Calculated properties

| Crystal | Space group | Case | Method | Remark | Result | expt. |
|---|---|---|---|---|---|---|
| VN | P-62m | - | DFT-r2SCAN | - | calculated electronic band gap 0.00 eV | VN (NaCl type, Fm-3m): band gap = 0 eV (a metal, no gap) |
| PrZrCl₇ | P4₂/mmc | - | r2SCAN+rVV10 | - | density 2.38 g/cm³; E_hull (compound itself excluded from the hull) 138 meV/atom | - |
| delafossite CuCoO₂ | - | - | the RPA on formation and cohesion (on r2SCAN's orbitals) | from ferromagnetic hcp Co | RPA energy of formation ΔEf -1.05 eV/atom | - |
| CaAgF₄ | I4/mcm | (112)-oriented surface | DFT-r2SCAN | - | surface formation energy 0.56 J m⁻² | - |
| AgGa3As2Se2 | P-4m2 | - | DFT-r2SCAN | - | ΔHf -0.48 eV/atom | - |
| PdHg₂Sn | Cmce | (312)-oriented surface | r2SCAN+rVV10 | - | surface formation energy 0.57 J m⁻² | - |
| Li₂NiSn | F-43m | - | DFT-r2SCAN | - | modulus of elasticity in shear 41 GPa; modulus of elasticity 102 GPa | - |
| B19 TiNi | Pmma | - | DFT-r2SCAN | - | ΔHf -0.38 eV/atom | TiNi (phase not stated): formation enthalpy = -67.8 kJ/mol |
| Hg5GaP2O | Pca21 | - | r2SCAN+rVV10 | - | magnetic moment per atom 0.00 μB per atom | - |
| Th2OsH3O2 | Immm | - | r2SCAN+rVV10 | - | magnetic moment per atom 0.00 μB per atom | - |
| YIn₂N₃ | Pnma | - | DFT-r2SCAN | - | calculated electronic band gap 0.94 eV | - |
| NbCoB | Pmma | - | DFT-r2SCAN | - | ΔHf -0.55 eV/atom | - |
| Cu₂MgSiTe₄ | Pnma | - | r2SCAN+rVV10 | - | density 5.22 g/cm³; E_hull (compound itself excluded from the hull) 72 meV/atom; E_coh per atom 3.38 eV/atom | - |
| V3O7 | C2/c | - | r2SCAN+U | - | spin-spiral stabilization energy relative to the most stable collinear configuration 0.0 meV per magnetic atom; angular deviation δθ from collinearity for the nearest twisted spin pair in the magnetic spiral 0.00 deg; spin-spiral rotation angle per unit length 0 ° per nm | - |
| Cu₃CdSbS₅ | C222 | - | r2SCAN+rVV10 | - | magnetic moment per atom 0.00 μB per atom | - |
| SrRhAl | P4/nmm | - | DFT-r2SCAN | - | ΔHf -0.63 eV/atom | - |
| Co2NiPt | P4/mmm | u: 7.3, double counting: fixed, bands: r2scan, kelvin: 600 | r2SCAN+DMFT at 600 K with U = 7.3 eV and a fixed double counting, paramagnetic | - | paramagnetic DMFT band gap 0.0 eV; largest dynamically screened local magnetic moment along a single axis in the paramagnetic phase (DMFT) 0.96 μB; largest unscreened (instantaneous) local moment along one axis within DMFT 1.66 μB | - |
| KCN | C2/m | - | DFT-r2SCAN | - | mean atomic volume 18.2 Å³/atom | - |
| Ag₂InSbO₆ | P1 | - | r2SCAN+rVV10 | - | mean atomic volume 13.2 Å³/atom | - |
| AlF | P3 | - | DFT-r2SCAN | - | mean atomic volume 13.0 Å³/atom | - |
| Mg₃SiPN₅ | P2₁2₁2₁ | - | r2SCAN+rVV10 | - | magnetic moment per atom 0.00 μB per atom | - |
| YMnSi | P4/nmm | - | DFT-r2SCAN | - | highest magnetic moment on any atom 3.59 μB; μ0M 0.00 T; absolute spin polarisation at the Fermi level 0.00 %; E(lowest non-FM order) − E(FM) -164 meV per magnetic atom | - |
| MnFe₂Pd | P4/mmm | - | DFT-r2SCAN | - | density 8.45 g/cm³; E_hull (compound itself excluded from the hull) 176 meV/atom; E_coh per atom 4.26 eV/atom; density of states at the Fermi energy 0.42 per eV per atom | - |
| Mg₁₀Ge₃O₁₆ | R-3m | spin-unpolarized | DFT-r2SCAN | - | calculated electronic band gap 4.55 eV | - |